First-principles data

* SnPtSe3 [P-1], atomic ordering with P-1 symmetry: r2SCAN+rVV10 energy of formation -0.40 eV per atom
* Cu2InAlSe4 [Aem2]: r²SCAN energy of formation -0.62 eV per atom
* HgLi2SiSe4 [I-42m]: r²SCAN energy of formation -0.84 eV per atom
* CdBaNaP [P4/nmm]: PET-OMat-S (machine-learned potential) energy of formation -0.37 eV per atom
* Be4Cd2Se3Te3 [P3m1]: PET-OMat-S (machine-learned potential) energy of formation -0.45 eV per atom
* Al4NiY2Si2 [I4/mmm]: r²SCAN energy of formation -0.66 eV per atom
* Zn5Au [F-43m]: r²SCAN energy of formation 0.00 eV per atom
* InScSe2 [C2/m]: SCAN+rVV10 (remark: doubtful: it includes the strain energy of another functional's geometry) energy of formation -1.30 eV per atom
* SrIn4Ge3 [P4/mmm]: HSE06 (remark: doubtful: it includes the strain energy of another functional's geometry) energy of formation -0.08 eV per atom
* Zn2PbHgTe4 [C2/m]: PET-OMAD-S (machine-learned potential) energy of formation -0.18 eV per atom
* La2CaO4 [Fd-3m]: MACE-MPA-0+D3(BJ) (machine-learned potential) energy of formation -3.42 eV per atom
* TaRe2Ga [P4/mmm]: SCAN energy of formation -0.11 eV per atom
* Si4Ge7C5 [Pm]: SOGGA (remark: doubtful: it includes the strain energy of another functional's geometry) energy of formation 0.49 eV per atom
* Pb2Zr3HfAs2 [P3m1]: r2SCAN+SOC energy of formation -0.78 eV per atom
* Co5Ir2Pt3 [P3m1]: PET-OMat-S (machine-learned potential) energy of formation 0.06 eV per atom
* Ni3CoRu6 [P4mm]: SOGGA (remark: doubtful: it includes the strain energy of another functional's geometry) energy of formation 0.17 eV per atom